Calculated properties

At the r²SCAN+rVV10 level, wurtzite AlN with Be on 12.5% of the cation sites and Ge on 12.5% of the cation sites (stress-free, one quasi-random Al36Be6Ge6N48 cell) shows an ε_⊥(0) relative to c at fixed strain of 8.53 and a static dielectric tensor component ε_33 at fixed strain of 9.94.
According to r²SCAN+rVV10, tricarbonyl(trimethylenemethane)ruthenium adsorbed on alpha-cristobalite SiO2(101) with 4.9 surface Si-H sites/nm² (in-plane cell area 1.63 nm²) (remark: not checked against measurements) has a ΔE_ads for the molecularly adsorbed state (negative = stable) of -0.43 eV.
At the PBEsol ΔSCF on r²SCAN geometries level, interstitial F next to interstitial F in 4H-SiC (P63mc) (4H polytype, charge 0, atom: F with 1 C at 1.57 Å and 1 Si at 1.67 Å, part of the defect) (remark: such values missed their lab check, which had only other elements) shows a ΔE_B(F 1s) relative to F_C (q = +1) of -0.03 eV.
At the rev-vdW-DF2 level, the reaction TiCpCl3* + Al* → TiCpCl2* + AlCl* on Al-terminated γ-TiAl(110) (remark: this method missed its lab check) shows an activation energy relative to the separately adsorbed reactants of 0.22 eV.
At the r²SCAN on HSE06 geometries level, the Fe_Sn defect in rutile SnO2 (P42/mnm, #136) (charge -1, spin 5/2, about D2h symmetry, nucleus: O with 2 Sn at 2.04 Å and 1 Fe at 2.05 Å, 2.05 Å from the atom with the most spin, mean of 2 alike) (remark: in a test radical the isotropic part was over 25% off the all-electron value) shows a ¹⁷O isotropic hyperfine coupling constant of -15.8 MHz and an anisotropic part b of the ¹⁷O hyperfine interaction (A∥ = a_iso + 2b) of -2.08 MHz.
According to scalar-relativistic r²SCAN, the isolated neutral Rb–Ba diatomic system (most stable electronic state found within the spin-unrestricted approach) has a ⟨S²⟩ value at R = 2.4 Å of 0.99, a ⟨S²⟩ value at R = 2.6 Å of 1.00, a ⟨S²⟩ value at R = 2.8 Å of 1.01, a ⟨S²⟩ value at R = 3 Å of 1.01, a ⟨S²⟩ value at R = 3.25 Å of 1.01 and a ⟨S²⟩ value at R = 3.5 Å of 1.02.
At the HSE06 on r²SCAN geometries level, an O atom (bonded to 3 Ga; to 3 Ga and 1 Zn without the defect; 2.98 Å from the defect) at interstitial H (charge -1; as H on metal; nearest metals Zn at 1.7 Å, In at 1.9 Å, Ga at 3.1 Å, Ga at 3.4 Å and Zn at 3.4 Å) in reduced-density amorphous InGaZnO4 (ρ = 5.53 g cm⁻³) (remark: such values missed their lab check; a learned potential made the glass; usually not the lowest form at this charge) shows a ¹⁷O QCC (C_Q) of 4.89 MHz.
According to r²SCAN + Boltzmann transport with a constant relaxation time, Cu2As (P4/nmm, #129) (structure optimized with r2SCAN) (remark: this method missed its lab check on Hall coefficients for a constant mean free path) has an ordinary Hall effect (OHE) coefficient in a weak a-axis magnetic field at 295 K (negative for electrons) of 0.532 ×10⁻¹⁰ m³/C, a normal Hall coefficient at 295 K in a weak magnetic field parallel to c (negative for n-type conduction) of 1.40 ×10⁻¹⁰ m³/C and a directionally averaged low-field Hall coefficient R_0 at T = 295 K of 0.823 ×10⁻¹⁰ m³/C.
According to r²SCAN+rVV10, the 6-cation-layer free-standing (001) slab of C2/m θ-Al2O3 (indexed with a = 11.8 Å, b = 2.9 Å, c = 5.6 Å, (2×1) slab, each surface with 5 adsorbed H2O per 34 Å²) (remark: not checked against measurements) has a relative change in interlayer spacing from the bulk value for cation layers 1 and 2 (layer 1 at the surface, mean of the two faces) of 0.3 %, a relative change in interlayer spacing from the bulk value for cation layers 2 and 3 (layer 1 at the surface, mean of the two faces) of 0.1 % and a relative change in interlayer spacing from the bulk value for cation layers 3 and 4 (layer 1 at the surface, mean of the two faces) of 0.1 %.
At the HSE06 on r²SCAN geometries level, P-4m2 Si3Ge with 3.12% of the Ge atoms replaced by P (3.8×10²⁰ cm⁻³) (chemically ordered alloy, periodic neutral impurities, r2SCAN lattice of the undoped host, spin-orbit coupling neglected) (remark: this method missed its lab check) shows a Drude effective mass in the c direction of the dopant-free host with the same number of electrons in rigid bands of 0.350 m₀ and a m_opt,⊥c (undoped host, RBA, matched electron concentration) of 0.470 m₀.
According to PBEsol with spin–orbit coupling + Landauer transport, the Σ53 (6-41)[11-2] symmetric tilt grain boundary in fcc Ir (remark: the same calculation in r2SCAN missed its lab check) has an area-specific resistance of 0.566 fΩ m², a mean reflection coefficient for electrons of 52.3 % and a Landauer conductance per unit cross-sectional area of 0.9244 ×10¹⁵ S/m².
According to PBEsol ΔSCF on r²SCAN+rVV10 geometries, an Al atom (bonded to 2 C and Cl, and to Si and Ti of the surface) of intact adsorbed AlMe2Cl on pristine (001) facet of C54-type TiSi2 (areal coverage of 0.64 per square nanometer) (remark: its lab check passed, but had no case like this; the thin slab distorts; the surface is metastable, as it has a lower form; its calibration, in a metal, may not carry over; at best metastable, as a reacted form is lower) has an Al 2p3/2 binding energy (referenced to the Fermi level, calibrated to one measured line) of 73.31 eV.
At the ωB97M-V/SMD//B3LYP-D4 level, the reaction H2O2 + GeHF2(SiH3) → H2O + GeHF2(OSiH3) in aqueous solution (1 M undissociated species in pure water, implicit solvent only) (remark: checked against only a few measurements) shows a Δ_rG(25 °C) of -441.2 kJ/mol and a change in electronic energy on reaction of -457.5 kJ/mol.
According to PBEsol ΔSCF on r²SCAN+rVV10 geometries, a Cl atom (bonded to 3 Rh of the surface; one of 2 alike) of reacted SOCl2 (split into OS (on Rh) and 2 × Cl (on Rh)) on adsorbate-free Rh (111) facet (areal coverage of 1.01 per square nanometer) (remark: other products may be lower) has a Cl 2p3/2 binding energy (referenced to the Fermi level, calibrated to one measured line) of 198.70 eV.
At the RPBE//rev-vdW-DF2 level, the reaction 1/2 [NiCl2]2(g) + 2 SiH2I2(g) → NiSi(s) + SiCl2(g) + 2 H2(g) + 2 I2(g) (remark: this method missed its lab check, putting depositions too far uphill) shows an electronic contribution to the reaction energy of 0.95 eV, a Δ_rG at 200 °C, p_i = 1 bar for every gas of -0.37 eV, a Δ_rG at 300 °C, p_i = 1 bar for every gas of -0.61 eV and a Δ_rG at 400 °C, p_i = 1 bar for every gas of -0.86 eV.
At the RPBE level, the (105)[010] symmetric tilt grain boundary in C11b WSi2 (remark: not checked against measurements) shows a grain-boundary energy, γ_GB of 1.630 J m⁻².
According to DD-RSH-CAM, vanadium on the zinc site in zincite (ZnO) (remark: less sure for a partly filled d or f shell; the host's gap may be too wide; this method missed its lab check) has a trap level E_t − E_v (3+/2+) of 1.08 eV, a trap depth E_c − E_t (3+/2+) of 2.86 eV, a trap level E_t − E_v (2+/+) of 1.85 eV and a trap depth E_c − E_t (2+/+) of 2.09 eV.
According to transition-state theory on r²SCAN+rVV10, the reaction O-H* + MoO2Cl2 → O-MoO2Cl* + HCl at a full inhibitor layer of butanethiol (bound by BuSH + OH* → C4H9S* + H2O; 4.1 per nm²), less one molecule per cell, on amorphous MoO3 with 4.1 OH per nm² (a model of molybdenum's native oxide) (1.46 nm² cell, gas at 10 Pa) (remark: not checked against measurements; one patch of a glass that a learned potential made; with estimated vibrations) has an activation energy for reaction out of the adsorbed state from the Arrhenius equation at 400 °C of 0.85 eV, a log10 of the prefactor of the reaction from the adsorbed state in s⁻¹ at 400 °C of 13.2, a log10 of the surface reaction rate constant relative to the adsorbed state, k in s⁻¹, T = 400 °C of 6.8, a log10(k_rev/s⁻¹) at 400 °C of 12.8 and a log10 of the reactive uptake coefficient at 400 °C of -3.4.
At the PBEsol on HSE06 geometries level, interstitial Hf in diamond cubic Si (Fd-3m) (charge +2, spin 1, about C3v symmetry, nucleus: Si with 4 Si at 2.35 to 2.36 Å, 4.53 Å from the atom with the most spin, mean of 6 alike) (remark: the ground state is unsure) shows a N↑ − N↓ in the atom's Voronoi cell of 0.011 electrons.
At the RPBE//rev-vdW-DF2 level, the reaction MoH2Cp2* → MoH2(cyclo[CCHCHCHCH])(Cp)* + H* on Mo(110) precovered with 11.4 H per nm² (slab cell with a surface area of 1.75 nm²) (remark: the barrier may be far too high, as the path may not begin at the reactant's lowest pose) shows a transition-state energy referenced to the vapor-phase reactant of -0.20 eV.
According to RPBE + transition-state theory with r²SCAN vibrations, CaSi2 (R-3m) (stoichiometric crystal) (remark: the same calculation in r2SCAN missed its lab check on diffusion in compounds; a lower path may exist) has an activation energy for net-transport (non-tracer) diffusion of Ca in the basal plane at 300 °C of 1.92 eV, a log10[D_Ca (cm² s⁻¹)] for net mass transport, not tracer diffusion, at 100 °C, ⊥ c of -26.4, a log10[D_Ca (cm² s⁻¹)] for net mass transport, not tracer diffusion, at 300 °C, ⊥ c of -17.3 and a log10[D_Ca (cm² s⁻¹)] for net mass transport, not tracer diffusion, at 400 °C, ⊥ c of -14.8.
At the CCSD(T)//ωB97X-D3(BJ) level, gaseous Co(SiH3)(CO) (name: carbonyl(silyl)cobalt) (remark: not checked against measurements) shows a vertical ionisation energy (VIE) of 8.74 eV, an ionization energy (adiabatic) of 7.42 eV, an EA_vert of 1.32 eV, an adiabatic electron affinity (AEA) of 1.77 eV and a VDE of the anion of 1.93 eV.
At the r²SCAN+rVV10 level, the band of the scissor of NH2 bonded to Si (3 modes per cell) at the reacting site before the step N-H* + HfCp(NMe2)3 → N-Hf(C5H5)(NMe2)2* + HNMe2 on (0001) surface of β-Si3N4 bearing 6.0 NH2 and 6.0 NH per square nanometer (1.5 nm² per periodic cell) (remark: such values missed their lab check in r2SCAN+rVV10) shows a harmonic vibrational frequency of the band's lowest mode of 1524 1/cm, a highest harmonic frequency in the band of 1532 1/cm, an ω_harm for an E-field along the surface normal of 1532 1/cm and an ω_harm (E ∥ surface) of 1525 1/cm.
At the r²SCAN+rVV10 level, cubic zinc-blende AlN with 25% of the cations substituted by Zn and 12.5% by V (no applied stress, one SQS realization with cell contents Al30Zn12V6N48) shows an effective coordination number around Al of 3.9, a mean bond length of aluminum atoms of 1.884 Å, an effective coordination number around V of 3.8, a mean bond length of vanadium atoms of 1.815 Å, an effective coordination number around Zn of 3.8 and a mean bond length of zinc atoms of 2.011 Å.